* reaction Cu(acac)2* → Cu(acac)* + acac* on Al-terminated θ-CuAl2(001) precovered with 1.6 CH3CH(CH2)CH3 per nm², 1.83 nm² cell, acac: acetylacetonate: harmonic transition-state theory on rev-vdW-DF2 (remark: this method missed its lab check on clean surfaces' barriers; the surface itself rearranges; counts from the reactant's rearranged layer; no saddle, as the path falls straight to the products; may be too fast, as any rise to the separated fragments isn't counted) log10 of the reactive sticking coefficient at 300 °C, neglecting site blocking by the layer 0.0
* reaction Ru(cymene)(chd)* → Ru(cyclo[C(CH(CH3)2)CHCHC(CH2)CHCH])(chd)* + H* on Ru(0001) precovered with 5.7 NH per nm², 1.59 nm² cell, chd: 1,3-cyclohexadiene, cymene: p-cymene: harmonic transition-state theory on RPBE//rev-vdW-DF2 (remark: any barrier to entering the layer is left out; may be too fast, as any rise to the separated fragments isn't counted) log10 of the reactive sticking coefficient at 300 °C, neglecting site blocking by the layer -25.7
* reaction Rh(acac)3* → Rh(CH3C(O)CHC(CH2)O)(acac)2* + H* on Rh(111) precovered with 5.1 H per nm², 1.57 nm² cell, acac: acetylacetonate: harmonic transition-state theory on rev-vdW-DF2 (remark: this method missed its lab check on clean surfaces' barriers; any barrier to entering the layer is left out; may be too fast, as any rise to the separated fragments isn't counted) log10 of the reactive sticking coefficient at 300 °C, neglecting site blocking by the layer 0.0
* CH3CH2OH* → CH3CHOH* + H* on Mo(110) precovered with 10.7 F/nm², supercell area of 1.12 nm²: harmonic transition-state theory on r2SCAN+rVV10//rev-vdW-DF2 (remark: the same calculation in rev-vdW-DF2 missed its lab check on clean surfaces' barriers; the layer has a lower arrangement that the search missed; the barrier may be too high, as the path starts above the reactants' lowest state; the layer rearranges into a higher form than its reference, and a lower one may exist; any barrier to entering the layer is left out) log10 of the reactive sticking coefficient at 300 °C, neglecting site blocking by the layer -2.6
* C2H2* dissociation to 2 CH* on Ir(111) pre-covered with 16.5 Si atoms/nm², supercell area of 1.03 nm²: harmonic transition-state theory on optB88-vdW//rev-vdW-DF2 (remark: the same calculation in rev-vdW-DF2 missed its lab check on clean surfaces' barriers; the layer has a lower arrangement that the search missed; the surface itself rearranges; the layer is metastable) base-10 logarithm of the reactive sticking coefficient at 300 °C 0.0
* MoCl5* → MoCl4* + Cl* on H-precovered, Si-terminated tetragonal MoSi2(112) (7.3 H/nm²), supercell area of 1.24 nm²: harmonic transition-state theory on RPBE//rev-vdW-DF2 (remark: the surface itself rearranges; the layer rearranges into a higher form than its reference, and a lower one may exist; may be too fast, as any rise to the separated fragments isn't counted) log10 of the reactive sticking coefficient at 300 °C, neglecting site blocking by the layer -5.2
* Si3H8* dissociation to SiH3SiH2SiH2* + H* over the Ru/Si-terminated CsCl-type RuSi(110) slab: harmonic transition-state theory on r2SCAN+rVV10//rev-vdW-DF2 (remark: the same calculation in rev-vdW-DF2 missed its lab check on barriers; the surface itself rearranges; it probably has a faster way to split) base-10 logarithm of the reactive sticking coefficient at 300 °C 0.0
* dissociation of SiH2Cl2* into SiHCl2* and H* on the Si-terminated C54 TiSi2(111) surface precovered with 8.8 Br atoms/nm², supercell area of 1.36 nm²: harmonic transition-state theory on RPBE//rev-vdW-DF2 (remark: the layer has a lower arrangement that the search missed; the surface itself rearranges; counts from the reactant's rearranged layer; the top may be too high, as its layer is in a higher form than the reactant's; the search may have missed a lower arrangement of the layer; may include a further rebuilding of the surface; the layer is metastable) log10 of the reactive sticking coefficient at 300 °C, neglecting site blocking by the layer -30.1
* SiFI3(ads) → SiI3(ads) + F(ads) on Si-terminated RhSi(011) (MnP type, axes b < a < c): harmonic transition-state theory on RPBE//rev-vdW-DF2 (remark: the path may rise further; only an estimate, as no saddle converged; a reactant or product has no intact minimum; further bonds break past the saddle) base-10 logarithm of the reactive sticking coefficient at 300 °C -11.9